According to r²SCAN+rVV10, an antimony cluster of 3 atoms on Ru(0001) precovered with a complete H layer in fcc threefold hollows (lowest flat-lying form) has a shortest Sb-Sb distance within the cluster of 3.16 Å, a shortest distance to a surface Ru atom of 2.62 Å, a net Bader charge on the cluster of 0.92 e, a net Hirshfeld spin moment on the cluster of 0.0 μB and an adhesion energy against the free cluster frozen in this shape (positive if bound) of 5.98 eV.
According to PBE0-D3(BJ)/SMD//B3LYP-D4, the aqueous cleavage of the Si-Ge bond of Si(GeH3)(OH)2-GeH3 (a cluster model of SiGe) by OH⁻ (2 further explicit waters, etchant at 1 mol/L, associative path) (remark: this method missed its lab check; ωB97M-V's barriers for Ge and SiGe are far above those from measured etch rates) has a Gibbs energy barrier at 25 °C (largest rise from the reactants or any minimum reached first) of 58.6 kJ/mol and a log10 of the Eyring rate per bond in s⁻¹ (25 °C, 1 mol/L of etchant) of 2.5.
According to RPBE//r²SCAN+rVV10, the reaction O-Co(C5H5)* + iPrOH → O-Co(OiPr)* + CpH (co-reactant's ligand exchange; following O-H* + CoCp2 → O-Co(C5H5)* + CpH; the grafted Co is bonded to one O and one OH of the surface) on hydroxylated α-cristobalite SiO₂(101) with 4.9 single silanols per nm² (1.63 nm² cell) (remark: not checked against measurements; the reference surface isn't in its lowest form; the reference surface relaxed to a lower form) has an adsorption energy before reaction (negative if bound) of -0.36 eV.
According to r2SCAN, an unsupported nanowire of diameter 0.92 nm with its axis along [100], made of Ru₂Al₃ (space group I4/mmm) (15 atoms per repeat, as Al9Ru6) (remark: not checked against measurements) has an excess energy over the bulk crystal (0 K) of 0.958 eV/atom and an excess energy per nominal surface area (0 K) of 2.60 J/m².
At the r²SCAN on HSE06 geometries level, Rh substituting for Zr in monoclinic zirconium(IV) oxide (space group P2₁/c) (charge +1, spin 1, about C1 symmetry, nucleus: O with 1 Rh at 1.91 Å and 2 Zr at 2.13 to 2.14 Å, 1.91 Å from the atom with the most spin, mean of 2 alike) (remark: in a test radical the isotropic part was over 25% off the all-electron value) shows an isotropic ¹⁷O hyperfine coupling a of -7.84 MHz and an axial ¹⁷O hyperfine coupling b (A∥ = a + 2b) of -9.05 MHz.
According to RPBE//r²SCAN+rVV10, the reaction HCl(g) → Cl(surface) + 1/2 H2(g) on initially bare Co(0001), after adsorbing 4.8 Cl per nm² (0.63 nm² cell) (remark: r2SCAN+rVV10 missed its lab check) has a mean reaction energy (from zero up to this coverage) of -0.95 eV.
According to DD-r²SCAN, a missing Zn atom in cubic zinc monosulfide (net spin 0 μB at charge 0 and 1 μB at charge -1) (remark: one charge is never the lowest (negative U)) has a mass-weighted displacement ΔQ between the charge states (0/-1) of 10.26 amu^½ Å and a largest displacement of an atom between the charge states (0/-1) of 0.97 Å.
At the transition-state theory on ωB97M-V//r²SCAN+rVV10 level, the ligand transfer F* + SiBr4 → Br* + SiFBr3, which hands Br to a top In atom (originally bonded to 6 F) on (01-12)-oriented InF₃ surface (1.17 nm² cell) (remark: r2SCAN+rVV10 missed its lab check on barriers) shows a log10 of the rate of crossing the barrier in s⁻¹ (from the gas at 1 Torr, per free site, 150 °C) of 2.3, a log10 of the rate of crossing the barrier in s⁻¹ (from the gas at 1 Torr, per free site, 250 °C) of 1.9, a log10 of the rate of crossing the barrier in s⁻¹ (from the gas at 1 Torr, per free site, 350 °C) of 1.8, a log10 of the rate constant of crossing the barrier in s⁻¹ (from the adsorbed state, 150 °C) of 9.1, a log10 of the rate constant of crossing the barrier in s⁻¹ (from the adsorbed state, 250 °C) of 9.7 and a log10 of the rate constant of crossing the barrier in s⁻¹ (from the adsorbed state, 350 °C) of 10.1.
At the HSE06 on r²SCAN geometries level, a Zn atom (bonded to 3 O and 1 H; to 4 O without the defect; 1.90 Å from the defect) at an O vacancy holding two H (charge +2; as one H on metal and a hydroxyl; the missing O was bonded to 2 Ga and 1 Zn; nearest metals Ga at 1.7 Å, Zn at 2.0 Å, Ga at 2.9 Å, Zn at 3.0 Å and Ga at 3.3 Å) in amorphous Ga-Zn-O with Ga:Zn = 1:5 (remark: such values missed their lab check; a learned potential made the glass) shows a quadrupole coupling C_Q of ⁶⁷Zn of 27.6 MHz.
According to LC-ωPBE-D3(BJ)/SMD//B3LYP-D4, the aqueous reaction H2O + H16GeO2Si9 (SMILES O[Si]1(O)[SiH]2[SiH2][SiH]3[SiH2][SiH]([SiH2]2)[SiH2][GeH]1[SiH2]3) → H18GeO3Si9 (SMILES O[Si](O)(O)[SiH]1[SiH2][SiH]2[SiH2][GeH2][SiH2][SiH]([SiH2]2)[SiH2]1) (undissociated molecules at 1 mol/L in pure water, no explicit solvent) (remark: checked against only a few measurements) has a Gibbs energy of reaction at 25 °C of -48.2 kJ/mol.
At the HSE06 on r²SCAN geometries level, an O atom (bonded to 1 In and 2 Ga; 3.62 Å from the defect) at an O vacancy (charge +2; the missing O was bonded to 1 In, 1 Ga and 1 Zn; nearest metals Zn at 2.4 Å, Ga at 2.8 Å, In at 2.9 Å, Ga at 3.1 Å and Ga at 3.2 Å) in In-Ga-Zn oxide (amorphous, 1:2:1 metal atomic ratio) (remark: such values missed their lab check; a learned potential made the glass) shows a quadrupole coupling C_Q of ¹⁷O of 5.30 MHz.
At the transition-state theory with Eckart tunneling on PW6B95-D3(BJ)//ωB97X-D3(BJ) level, the gas-phase oxidative addition Rh(MeCp) + CH4 → RhH(MeCp)(CH3) (remark: the same calculation in ωB97M-V missed its lab check on rates; needs a change of spin, so may be far slower; may be far slower at low pressure) shows a log10 of the rate constant in cm³ molecule⁻¹ s⁻¹ (100 °C, singlet path, high-pressure limit) of -15.3, a log10 of the rate constant in cm³ molecule⁻¹ s⁻¹ (200 °C, singlet path, high-pressure limit) of -14.9, a log10 of the rate constant in cm³ molecule⁻¹ s⁻¹ (300 °C, singlet path, high-pressure limit) of -14.6 and a log10 of the rate constant in cm³ molecule⁻¹ s⁻¹ (400 °C, singlet path, high-pressure limit) of -14.3.
According to HISS, interstitial hydrogen close to the interface between Al₂O₃ and In₀.₅Ga₀.₅As(110) (0.1 Å into the In0.5Ga0.5As from interface 2, the lower (110) face of In0.5Ga0.5As against Al2O3, bonded to 1 As at charge +1, bonded to 1 Ga at charge -1) (remark: one site in one model; its depth differs with its charge; the same calculation in HSE06 missed its lab check) has a transition level above valence band of In0.5Ga0.5As (+1/-1) of 0.80 eV.
According to ωB97M-V/SMD//B3LYP-D4, Int-1 of aqueous hydrolysis of Si–N in the SiCN model cluster SiF₃–N(CH₃)SiH₃, with H₃PO₄ as helper (3 further explicit waters, etchant at 1 mol/L, associative path; at this point: adduct) has a Si-N Wiberg bond order (bond to the leaving group) of 0.79, an intrinsic atomic orbital charge on the central Si of 1.95 e, an intrinsic atomic orbital charge on the leaving N of -1.02 e and a Si-O Wiberg bond order (new bond) of 0.46.
According to HISS, a normal Si-Si linkage near the interface of Si-lattice-matched strained Si₀.₇₅Ge₀.₂₅(001) with SiO₂ (1.6 Å into the Si0.75Ge0.25 from interface 1, total charge 0, reaction: Si-Si + H2S → Si-SH + H-Si) (remark: one path at one site in one model; an end point may not be fully relaxed; the products have a lower arrangement; not checked against measurements) has an energy of the final state relative to the neutral site alone and H2S in the gas of 2.05 eV.
At the rev-vdW-DF2//r²SCAN+rVV10 level, the etch step F(g) → F (on its neighbour Ge), with none of the surface's bonds parted (the first reaction of F• near the Ge-Ge back bond of (*Ge)2GeBr2; once the site has reacted with 1 Br2) on (2×1) Ge(100) with Br on every dimer atom, one each (1.28 nm² cell) (remark: r2SCAN+rVV10 missed its lab check on barriers; a barrierless path may exist; another bond may react more easily; includes the strain of a crowded layer; its electronic state is in doubt; one ligand starts as a bridge to another atom; semilocal DFT tends to lower or remove radicals' barriers; the etchant has already bound at the start; the saddle covers only part of the step; the saddle may be that of another motion) shows a reverse barrier of 0.13 eV.